{"formula": "third transition structure of aqueous F⁻ cleaving the Si-N bond of Si(NH₂)₃-NH₂ (silicon nitride cluster model)", "case": "1 further explicit water, etchant at 1 mol/L, associative path; at this point: Si-N breaks", "xc": "B3LYP-D4/C-PCM", "interatomic distance r(Si-N) for the bond to the departing group [Å]": 2.626, "absolute value of the imaginary frequency [1/cm]": 112}
{"formula": "intermediate 1 for Si-N scission in Si(NH₂)₂(OH)-NHSiH₃ (Si3N4 cluster model) by aqueous HF₂⁻", "case": "1 further explicit water, etchant at 1 mol/L, associative path; at this point: adduct", "xc": "B3LYP-D4/C-PCM", "interatomic distance r(Si-N) for the bond to the departing group [Å]": 1.740, "length of the new Si-F bond [Å]": 1.723, "entering group–reaction centre–leaving group bond angle [°]": 90}
{"formula": "earliest intermediate in H₃O⁺-mediated aqueous hydrolysis of the Si-N linkage of the silicon nitride cluster model Si(NH₂)₃-NH₂", "case": "2 further explicit waters, etchant at 1 mol/L, associative path; at this point: adduct", "xc": "B3LYP-D4/C-PCM", "interatomic distance r(Si-N) for the bond to the departing group [Å]": 1.721, "length of the new Si-O bond [Å]": 1.944, "entering group–reaction centre–leaving group bond angle [°]": 90}
{"formula": "the first intermediate in the aqueous cleavage of the Si-N bond of Si(NH2)F2-NHSiH3 (a cluster model of silicon nitride) by water (helped by NH3)", "case": "3 further explicit waters, etchant at 1 mol/L, associative path; at this point: adduct", "xc": "B3LYP-D4/C-PCM", "interatomic distance r(Si-N) for the bond to the departing group [Å]": 1.736, "length of the new Si-O bond [Å]": 1.701, "entering group–reaction centre–leaving group bond angle [°]": 119}
{"formula": "second activated complex formed as water breaks the Si–N bond of SiF₃-NHSi(OH)₃ (a cluster mimicking silicon nitride) with the help of H₃PO₄ in an aqueous medium", "case": "3 further explicit waters, etchant at 1 mol/L, associative path; at this point: H transfer", "xc": "B3LYP-D4/C-PCM", "interatomic distance r(Si-N) for the bond to the departing group [Å]": 1.779, "absolute value of the imaginary frequency [1/cm]": 570}
{"formula": "the first transition state in the aqueous cleavage of the Si-N bond of SiF3-NHBH2 (a cluster model of SiBN) by HF with H3O⁺", "case": "3 further explicit waters, etchant at 1 mol/L, its parts already together, associative path; at this point: Si-F forms and H transfer", "xc": "B3LYP-D4/C-PCM", "interatomic distance r(Si-N) for the bond to the departing group [Å]": 1.705, "absolute value of the imaginary frequency [1/cm]": 114, "forming Si–F bond distance [Å]": 2.317, "forming bond–leaving group bond angle [°]": 81}
{"formula": "the first intermediate in the aqueous cleavage of the Si-N bond of SiF3-NHSiF3 (a cluster model of silicon nitride) by HF", "case": "3 further explicit waters, etchant at 1 mol/L, associative path; at this point: adduct", "xc": "B3LYP-D4/C-PCM", "interatomic distance r(Si-N) for the bond to the departing group [Å]": 1.732}
{"formula": "first transition state in the aqueous cleavage of the Si-N bond of Si(NH2)2(OH)-N(SiH3)2 (a cluster model of silicon nitride) by F⁻ with NH4⁺", "case": "3 further explicit waters, etchant at 1 mol/L, its parts already together, associative path; at this point: Si-F forms", "xc": "B3LYP-D4/C-PCM", "interatomic distance r(Si-N) for the bond to the departing group [Å]": 1.714, "absolute value of the imaginary frequency [1/cm]": 91, "forming Si–F bond distance [Å]": 2.415, "forming bond–leaving group bond angle [°]": 79}
{"formula": "second intermediate in the aqueous cleavage of the Si-N bond of Si(NH2)2-NH in the ring Si(NH2)2NH(SiH2NH)3 (a cluster model of silicon nitride) by acid hydrolysis with H3O⁺", "case": "3 further explicit waters, etchant at 1 mol/L, associative path; at this point: adduct", "xc": "B3LYP-D4/C-PCM", "interatomic distance r(Si-N) for the bond to the departing group [Å]": 1.756, "length of the new Si-O bond [Å]": 1.792, "entering group–reaction centre–leaving group bond angle [°]": 88}
{"formula": "first intermediate of silicon nitride etching in water, modelled as hydrolysis of the Si-N bond of the cluster SiF₃-N(SiH₃)₂", "case": "2 further explicit waters, in pure water, associative path; at this point: adduct", "xc": "B3LYP-D4/C-PCM", "interatomic distance r(Si-N) for the bond to the departing group [Å]": 1.733, "length of the new Si-O bond [Å]": 1.734, "entering group–reaction centre–leaving group bond angle [°]": 123}
{"formula": "first transition state in the aqueous cleavage of the Si-N bond of Si(OSiH3)(NH2)2-NHSiH3 (a cluster model of silicon oxynitride) by H2F3⁻", "case": "3 further explicit waters, etchant at 1 mol/L, associative path; at this point: Si-F forms", "xc": "B3LYP-D4/C-PCM", "interatomic distance r(Si-N) for the bond to the departing group [Å]": 1.700, "absolute value of the imaginary frequency [1/cm]": 108, "forming Si–F bond distance [Å]": 2.383, "forming bond–leaving group bond angle [°]": 82}
{"formula": "second transition structure in the reaction where the HF₂⁻ anion cleaves the Si–N bond of Si(NH₂)₃–NH₂ (a molecular model of silicon nitride) in water", "case": "1 further explicit water, etchant at 1 mol/L, associative path; at this point: Si-N breaks", "xc": "B3LYP-D4/C-PCM", "interatomic distance r(Si-N) for the bond to the departing group [Å]": 2.695, "absolute value of the imaginary frequency [1/cm]": 106}